Calculated properties

r2SCAN-D4/SMD//B3LYP-D4 gives the aqueous cleavage of the Si-N bond of Si(OH)3-N(SiH3)2 (a cluster model of silicon nitride) by HO2⁻ (keeping its O-O bond) (3 additional explicit water molecules, 1 M etchant, associative mechanism) (remark: this method missed its lab check; ωB97M-V's Si-N barriers are far below those from measured etch rates) a ΔG‡(25 °C, largest rise from reactants or any earlier minimum) of 68.0 kJ mol⁻¹ and a log10 of the pseudo-first-order Eyring rate constant per bond in s⁻¹ at 25 °C and 1 mol/L etchant of 0.9.